[vdW-DF2] Li2MgCl2Br2 (Cmmm): arithmetic mean of the Voigt and Reuss shear moduli = 11.24 GPa, VRH Young's modulus = 29.39 GPa, Poisson's ratio ν_H in the Hill approximation = 0.307, longitudinal sound velocity v_l (polycrystalline) = 3.780 km s⁻¹, speed of sound (shear waves, polycrystal) = 1.993 km s⁻¹
[PET-OMat-S (machine-learned potential)] YHfTi2N4 (P2/m): arithmetic mean of the Voigt and Reuss shear moduli = 146.2 GPa, VRH Young's modulus = 359.4 GPa, Poisson's ratio ν_H in the Hill approximation = 0.229, longitudinal sound velocity v_l (polycrystalline) = 7.336 km s⁻¹, speed of sound (shear waves, polycrystal) = 4.350 km s⁻¹, Debye temperature (elastic) = 640.0 K
[DFT-PBEsol] Ce2S2Te (P-3m1), on the lattice of Lu2S2Te: arithmetic mean of the Voigt and Reuss shear moduli = 26.30 GPa, VRH Young's modulus = 71.35 GPa, elastic stiffness constant C11 = 106.4 GPa, elastic stiffness constant C12 = 75.96 GPa, elastic stiffness constant C13 = 67.26 GPa, elastic stiffness constant C33 = 112.9 GPa
[PET-OMat-S (machine-learned potential)] antifluorite Mg2Sn (Fm-3m): arithmetic mean of the Voigt and Reuss shear moduli = 18.48 GPa, VRH Young's modulus = 47.65 GPa, elastic stiffness constant C11 = 59.72 GPa, elastic stiffness constant C12 = 26.62 GPa, elastic stiffness constant C44 = 19.89 GPa, Poisson's ratio ν_H in the Hill approximation = 0.289; vs measured: shear modulus 34.2 GPa (Voigt average from measured stiffnesses), C11 82.4 GPa, C12 20.8 GPa (300 K), C44 36.6 GPa
[PET-MAD-S 1.6 (machine-learned potential)] Pb3Cd2S3Te2 (R3m): arithmetic mean of the Voigt and Reuss shear moduli = 18.50 GPa, VRH Young's modulus = 49.74 GPa, elastic stiffness constant C11 = 73.09 GPa, elastic stiffness constant C12 = 45.66 GPa, elastic stiffness constant C13 = 41.02 GPa, elastic stiffness constant C33 = 78.09 GPa
[PET-MAD-S 1.6 (machine-learned potential)] Al4GeSb2Se (I-42m), on the lattice of Ga4GeSb2Se: arithmetic mean of the Voigt and Reuss shear moduli = 30.80 GPa, VRH Young's modulus = 78.12 GPa, elastic stiffness constant C11 = 82.22 GPa, elastic stiffness constant C12 = 43.17 GPa, elastic stiffness constant C13 = 41.74 GPa, elastic stiffness constant C33 = 87.44 GPa
[SevenNet-l3i5 (machine-learned potential)] Sc6O (P-31m): arithmetic mean of the Voigt and Reuss shear moduli = 41.48 GPa, VRH Young's modulus = 113.0 GPa, elastic stiffness constant C11 = 199.4 GPa, elastic stiffness constant C12 = 112.7 GPa, elastic stiffness constant C13 = 107.2 GPa, elastic stiffness constant C33 = 183.1 GPa
[PET-OMAD-S (machine-learned potential)] ZrTaW (Imma): arithmetic mean of the Voigt and Reuss shear moduli = 44.54 GPa, VRH Young's modulus = 122.8 GPa, Poisson's ratio ν_H in the Hill approximation = 0.379, longitudinal sound velocity v_l (polycrystalline) = 4.141 km s⁻¹, speed of sound (shear waves, polycrystal) = 1.826 km s⁻¹, Debye temperature (elastic) = 230.4 K
[PET-OMat-S (machine-learned potential)] Cu4Ru2NiAl9 (P4mm): arithmetic mean of the Voigt and Reuss shear moduli = 28.65 GPa, VRH Young's modulus = 79.97 GPa, elastic stiffness constant C11 = 217.2 GPa, elastic stiffness constant C12 = 58.55 GPa, elastic stiffness constant C13 = 116.2 GPa, elastic stiffness constant C33 = 139.3 GPa
[DFT-PBEsol] MgZn4S4Se (Imm2): arithmetic mean of the Voigt and Reuss shear moduli = 28.51 GPa, VRH Young's modulus = 75.49 GPa, Poisson's ratio ν_H in the Hill approximation = 0.324, longitudinal sound velocity v_l (polycrystalline) = 5.233 km s⁻¹, speed of sound (shear waves, polycrystal) = 2.671 km s⁻¹
[SevenNet-0 (machine-learned potential)] Mg4Rh2CoAu (R-3m): arithmetic mean of the Voigt and Reuss shear moduli = 24.89 GPa, VRH Young's modulus = 68.61 GPa, elastic stiffness constant C11 = 151.5 GPa, elastic stiffness constant C12 = 73.11 GPa, elastic stiffness constant C13 = 56.19 GPa, elastic stiffness constant C33 = 169.4 GPa
[DFT-PBEsol] CuIn2BiSe2 (I-4m2): arithmetic mean of the Voigt and Reuss shear moduli = 14.98 GPa, VRH Young's modulus = 40.87 GPa, elastic stiffness constant C11 = 78.81 GPa, elastic stiffness constant C12 = 32.65 GPa, elastic stiffness constant C13 = 43.03 GPa, elastic stiffness constant C33 = 58.68 GPa
[MACE-MPA-0 (machine-learned potential)] BaRhO6I (P312): arithmetic mean of the Voigt and Reuss shear moduli = 33.23 GPa, VRH Young's modulus = 87.23 GPa, elastic stiffness constant C11 = 141.2 GPa, elastic stiffness constant C12 = 64.01 GPa, elastic stiffness constant C13 = 43.03 GPa, elastic stiffness constant C33 = 121.3 GPa
[MEAM (force field)] Mn5Co (Amm2): arithmetic mean of the Voigt and Reuss shear moduli = 39.65 GPa, VRH Young's modulus = 109.2 GPa, Poisson's ratio ν_H in the Hill approximation = 0.377, longitudinal sound velocity v_l (polycrystalline) = 5.124 km s⁻¹, speed of sound (shear waves, polycrystal) = 2.279 km s⁻¹, Debye temperature (elastic) = 333.6 K
[DFT-r2SCAN] distorted-rutile NbO2 (I4_1/a): arithmetic mean of the Voigt and Reuss shear moduli = 91.43 GPa, VRH Young's modulus = 243.2 GPa, elastic stiffness constant C11 = 396.3 GPa, elastic stiffness constant C12 = 125.9 GPa, elastic stiffness constant C13 = 176.8 GPa; vs measured: shear modulus 97.19 GPa (tetragonal, 296 K, Hill average from single-crystal constants, ultrasonic pulse), C11 433 GPa (low-temperature phase (distorted rutile), at low temperature), C12 93 GPa (low-temperature phase (distorted rutile), single crystal, low temperature), C13 171 GPa (single crystal, 293 K)
[PET-OMAD-S+D3(BJ) (machine-learned potential)] BiGaSO6 (P312): arithmetic mean of the Voigt and Reuss shear moduli = 72.83 GPa, VRH Young's modulus = 190.7 GPa, elastic stiffness constant C11 = 307.8 GPa, elastic stiffness constant C12 = 150.5 GPa, elastic stiffness constant C13 = 103.6 GPa, elastic stiffness constant C33 = 210.8 GPa